Within HSEsol, Cu2GeSe3 (Cmc21) is found to have an electron effective mass m* of 0.10 m₀.